With HSE06 hybrid DFT, we obtain for MgAu2In in Fm-3m a formation enthalpy of -0.41 eV/atom.
Calculations on Hg2Mg3S4Se in No. 119 with r2SCAN meta-GGA yield a formation enthalpy of -1.07 eV/atom.
With DFT (PBEsol), we obtain for BaBiPS4 in C2/m a formation enthalpy of -0.80 eV/atom.
Calculations on TiCu5As in P4/mmm with PET-OMat-S (machine-learned potential) yield a formation enthalpy of 0.11 eV/atom.
Calculations on Bi3Al4Sb in No. 107 with DFT (PBEsol) yield a formation enthalpy of 0.08 eV/atom.
With DFT (PBEsol), we obtain for Al3Cu3Zr2Sc in No. 38 a formation enthalpy of -0.45 eV/atom.
Calculations on GePb4C4Sn in No. 82 with r2SCAN meta-GGA yield a formation enthalpy of 1.10 eV/atom.
Calculations on In2CaO4 in No. 227 with DFT-LDA yield a formation enthalpy of -2.36 eV/atom.
With PET-OMAD-S (machine-learned potential), we obtain for AlScMgTe4 in No. 82 a formation enthalpy of -0.67 eV/atom.
Calculations on TlNiSe in No. 12 with OFR2 (remark: doubtful: it includes the strain energy of another functional's geometry) yield a formation enthalpy of -0.24 eV/atom.
Calculations on SnHfO4 in No. 115 with SevenNet-l3i5 (machine-learned potential) yield a formation enthalpy of -2.49 eV/atom.
Calculations on YInS3 in Cmc21 with HSE06+D3(BJ) (remark: doubtful: it includes the strain energy of another functional's geometry) yield a formation enthalpy of -1.60 eV/atom.
With r2SCAN meta-GGA, we obtain for Ga3Cu2NiZrSc2 in No. 8 a formation enthalpy of -0.58 eV/atom.
Calculations on CuCo2VZr2 in No. 11 with HSE06 hybrid DFT (remark: doubtful: it includes the strain energy of another functional's geometry) yield a formation enthalpy of 0.03 eV/atom.
Calculations on CuBa2O2F2 in No. 139 with DFT (PBEsol) yield a formation enthalpy of -2.67 eV/atom.
Calculations on Ga6CoBa in No. 123 with SevenNet-0 (machine-learned potential) yield a formation enthalpy of -0.35 eV/atom.